Computed values

crystal	system	theory	remark	result
MoO(acac)(ad) → Mo(acac)(ad) + O(ad) on molybdenum (110)	acac: acetylacetonate	r2SCAN+rVV10//rev-vdW-DF2	the same calculation in rev-vdW-DF2 missed its lab check; the barrier may be far too high, as the path may not begin at the reactant's lowest pose	activation barrier relative to the adsorbed reactant 1.13 eV
cleavage of adsorbed SiBrI into adsorbed SiI and one Br adatom on the Si-terminated (021) face of TiSi2 in the C49 structure (lattice constants ordered a < c < b)	-	r2SCAN+rVV10//rev-vdW-DF2	the same calculation in rev-vdW-DF2 missed its lab check; the surface itself rearranges	activation barrier relative to the adsorbed reactant 0.22 eV
NH3(a) → NH2(a) + H(a) on the Al-terminated (001) face of θ-CuAl2	-	RPBE//rev-vdW-DF2	-	activation barrier relative to the adsorbed reactant 0.97 eV; apparent activation energy relative to the gas-phase reactant 0.38 eV
the reaction Mo(NH)(CO)2* → Mo(CO)2* + NH* on Mo/N-terminated β-Mo2N(001)	-	optB88-vdW//rev-vdW-DF2	the same calculation in rev-vdW-DF2 missed its lab check	activation barrier relative to the adsorbed reactant 0.70 eV
conversion of star-type C4* to CCC* by loss of C* on the (0001) face of Ru	star-C4: three bare carbon atoms around a fourth	optB88-vdW//rev-vdW-DF2	the same calculation in rev-vdW-DF2 missed its lab check	activation barrier relative to the adsorbed reactant 0.67 eV
surface reaction Ta(NH3)I* → TaI* + NH3* on the N termination of ε-phase TaN(10-11)	-	rev-vdW-DF2	this method missed its lab check	activation barrier relative to the adsorbed reactant 0.67 eV
reaction IrO(Cp)* → Ir(Cp)* + O* on Ir(111)	-	rev-vdW-DF2	this method missed its lab check; the barrier may be far too high, as the path may not begin at the reactant's lowest pose	activation barrier relative to the adsorbed reactant 0.60 eV
CH3CH2CH2C_ads → CH3CH2CHC_ads + H_ads step on the Ru/Si-terminated surface of CsCl-type RuSi(110)	-	optB88-vdW//rev-vdW-DF2	the same calculation in rev-vdW-DF2 missed its lab check	activation barrier relative to the adsorbed reactant 0.40 eV